DFT (PBEsol) predicts that Al5InP2As4 (space group P3m1) (+2% uniaxial strain along [1-100], other dimensions held) has a m$_h$* (harmonic average over directions) of 0.258 mₑ, a strain energy of 3.641 meV/atom and a tension-positive uniaxial stress of 2.549 GPa.